* FePtCo2Mn8 (Pm): r²SCAN magnetic moment 3.10 μB/atom
* BaMnCoP2 (barium manganese cobalt phosphide), slab model of the (100) surface, about 8 Å thick: r²SCAN (remark: doubtful) magnetic moment 0.54 μB/atom
* intermetallic Mn2CoSn (110) surface (F-43m), 8.4 Å film: r²SCAN magnetic moment 2.18 μB/atom
* MnGa2O4 (C2/m), (110) surface, 14.3 Å film: r²SCAN+rVV10 (remark: not the ground state) magnetic moment 0.71 μB/atom
* NaTbS2 (sodium terbium sulfide) (R-3m), (11-20)-oriented surface, 4.0 Å film: PBEsol magnetic moment 1.50 μB/atom
* ZrFe4Si2 (zirconium iron silicide) (P4_2/mnm): PBEsol magnetic moment 0.43 μB/atom
* TaCrAlC (tantalum chromium aluminum carbide) (P6_3mc), (10-10)-oriented surface, 7.7 Å film: PBEsol magnetic moment 0.09 μB/atom
* VSnS2Se2 (Pm): r²SCAN magnetic moment 0.17 μB/atom
* KMnCl3 (potassium manganese chloride) (P4/mbm), (100)-oriented surface, 3.4 Å film: BLYP (remark: not the ground state) magnetic moment 1.00 μB/atom
* GdTlTe2 (gadolinium thallium telluride) (R-3m): PBEsol magnetic moment 1.75 μB/atom
* MnV2Co6Ge3 (manganese vanadium cobalt germanide) (Immm): r²SCAN magnetic moment 0.92 μB/atom
* intermetallic IrNi5 (10-10) surface (P-62m), 11.3 Å film: HSE03 magnetic moment 0.94 μB/atom
* SrMnIrP2 (strontium manganese iridium phosphide) (I-4m2), (100)-oriented surface, 5.9 Å film: PBEsol magnetic moment 0.42 μB/atom
* intermetallic NiCu5 (10-10) surface (P-3m1), 8.7 Å film: HSE06 magnetic moment 0.15 μB/atom
* Rh3Co4 (R-3m): r²SCAN magnetic moment 1.41 μB/atom
* intermetallic Ti5In, slab model of the (010) surface, about 12 Å thick, with Sc for the outermost Ti: PBEsol magnetic moment 0.05 μB/atom
* intermetallic FePt4Pd (P4/mmm): LDA magnetic moment 0.55 μB/atom
* intermetallic VCr2Co3Rh2 (C2/m): SOGGA11 magnetic moment 0.05 μB/atom
* intermetallic AlCoNiCu (Pmmm): PBEsol magnetic moment 0.19 μB/atom
* intermetallic Mn3Rh2Pt (10-10) surface (P-3m1), 7.4 Å film: PBEsol magnetic moment 2.07 μB/atom
* intermetallic CoCuAl5 (11-20) surface (R3m), 4.2 Å film: optPBE-vdW (remark: doubtful) magnetic moment 0.15 μB/atom
* intermetallic Mn2Fe5 (010) surface (P-1), 10.6 Å film: PBEsol magnetic moment 2.09 μB/atom
* rock-salt neptunium monoselenide (001) surface, 11.4 Å film: r²SCAN (remark: doubtful: the cells may be in different spin or electronic states, so their differences needn't come from the stated change) magnetic moment 2.23 μB/atom
* KGdS2 (R-3m), (11-20) surface, 8.1 Å film: PBEsol+U magnetic moment 1.75 μB/atom